{"compound": "SrKSb", "space_group": "F-43m", "method": "LDA", "volume [Å³/atom]": 39.6}
{"compound": "GaScY2N4", "space_group": "Pmmm", "method": "SCAN+rVV10", "mean electron effective mass [m_e]": 0.23}
{"compound": "NbTa3As4Se4", "space_group": "Pm", "method": "PBEsol", "lowest optical phonon at the zone centre (negative if imaginary) [cm⁻¹]": 72.05}
{"compound": "HfRhPdSn", "space_group": "F-43m", "method": "HISS", "density of states within about 0.2 eV of the Fermi level [states/eV per atom]": 0.418, "mean Fermi velocity [10⁵ m/s]": 5.553}
{"compound": "magnesium selenate (MgSeO4)", "space_group": "I-4", "method": "PBEsol", "formation energy [eV/atom]": -1.42, "measured": "MgSeO4 (phase not stated): formation enthalpy = -968.51 kJ/mol, or -1.673 eV/atom (298 K)"}
{"compound": "Cd3MgSeTe3", "space_group": "P3m1", "method": "HSEsol", "elastic Debye temperature [K]": 173.6}
{"compound": "SnCa3Se4", "space_group": "Pm-3m", "method": "PET-OMAD-S (machine-learned potential)", "remark": "doubtful: the cell and its end members may not have kept one structure", "energy of mixing from SnSe and CaSe in the Fm-3m structure [meV/atom]": 0.510}
{"compound": "Cu4Ni2PtRh", "space_group": "Fmm2", "method": "PBEsol+DMFT", "largest lasting moment of a d shell in the paramagnet [μB]": 0.312, "largest instantaneous moment of a d shell [μB]": 1.189, "mass enhancement of the quasiparticles": 1.590}
{"compound": "rutile tin dioxide", "system": "-3% [001] uniaxial strain", "method": "PBEsol", "lowest optical phonon at the zone centre (negative if imaginary) [cm⁻¹]": 94.13}
{"compound": "YNa2AgCl6", "space_group": "R3", "system": "lattice fixed to that of KNa2YCl6", "method": "PBEsol", "lowest optical phonon at the zone centre (negative if imaginary) [cm⁻¹]": 25.15, "mean electronic relative permittivity": 2.841, "long-wavelength refractive index (mean over directions)": 1.686, "birefringence (extraordinary less ordinary index)": -0.119}
{"compound": "Na4H2O2BrCl", "space_group": "Pm", "method": "PBEsol+D3", "calculated band gap [eV]": 3.63}
{"compound": "Sn2Cu", "space_group": "Fm-3m", "system": "lattice fixed to that of PdSn2", "method": "PBEsol", "remark": "doubtful", "density of states within about 0.2 eV of the Fermi level [states/eV per atom]": 0.510, "mean Fermi velocity [10⁵ m/s]": 10.67}